## F5GaTa (Immm)
DFT (r2SCAN) results
remark: doubtful: it includes the strain energy of another functional's geometry
formation energy per atom: -2.36 eV atom⁻¹

## SnSi4C5 (R3m)
DFT-PBE results
formation energy per atom: 0.05 eV atom⁻¹

## HfO6Sr2Ti (Amm2)
DFT-PBE results
remark: doubtful: it includes the strain energy of another functional's geometry
formation energy per atom: -3.25 eV atom⁻¹

## MoS4W (P-6m2)
optB88-vdW results
formation energy per atom: -1.10 eV atom⁻¹

## BaCaO6Ti2 (P4/mmm)
PW91 results
formation energy per atom: -3.28 eV atom⁻¹

## pyrochlore Cd2O7Sb2
PBE+D3 results
remark: doubtful: it includes the strain energy of another functional's geometry
formation energy per atom: -1.14 eV atom⁻¹

## CuGe3SSe3 (R3m)
DFT (r2SCAN) results
remark: doubtful: it includes the strain energy of another functional's geometry
formation energy per atom: -0.13 eV atom⁻¹

## CrN4Ti2Zr (P2/m)
DFT-PBE results
remark: doubtful: it includes the strain energy of another functional's geometry
formation energy per atom: -1.32 eV atom⁻¹